First-principles data

[r2SCAN] Li₇B₁₈Cl (space group Amm2): mh* along a = 0.21 m_e, hole effective mass along c = 0.43 m_e, m*h,b = 0.74 m_e
[r2SCAN] Y2SnF8 (space group C2/m): mh* along a = 4.7 m_e, m*h,b = 4.7 m_e, effective hole mass along the ab-plane normal = 20 m_e
[r2SCAN+rVV10] KCd₃Cl₇·4H₂O (space group P2₁/m): m*h,b = 1.5 m_e, mh* (13° from c*) = 5.0 m_e, hole effective mass mh* at 13° from [100] = 42 m_e
[r2SCAN+U] TlCrMo₂O₈ (space group P3̄m1): effective mass of holes in the a–b plane = 3.9 m_e
[r2SCAN] BiSc2SbO8 (space group Cmmm): mh* along a = 1.6 m_e, m*h,b = 1.8 m_e, hole effective mass along c = 2.4 m_e
[r2SCAN+rVV10] C₁₂H₃₂Cl₂CuN₄O₈ (space group P1̄): mh* (16° from c*) = 17 m_e
[r2SCAN+U] Ca₅CoO₆ (space group C2/m): hole effective mass at 17 degrees from the crystallographic c direction = 2.0 m_e, effective hole mass along a direction tilted 17° from the normal to the b–c plane = 4.9 m_e, m*h,b = 6.1 m_e
[r2SCAN+rVV10] SiSe (space group Imma): m*h,b = 0.19 m_e, hole effective mass along c = 1.2 m_e, mh* along a = 2.6 m_e
[r2SCAN] NdScO₃ (space group Pnma): m*h,b = 1.9 m_e, mh* along a = 2.4 m_e, hole effective mass along c = 3.1 m_e
[r2SCAN] Zn₂GaAsO₆ (space group C2/c): effective hole mass along a direction tilted 13° from the normal to the b–c plane = 1.6 m_e, hole effective mass at 13 degrees from the crystallographic c direction = 9.7 m_e, m*h,b = 10 m_e
[r2SCAN+rVV10] Cs3Ca2I2Cl5 (space group I4/mmm): effective mass of holes in the a–b plane = 1.7 m_e
[r2SCAN] Na₂TbWO₄(PO₄) (space group Ibca): m*h,b = 10 m_e, mh* along a = 11 m_e, hole effective mass along c = 17 m_e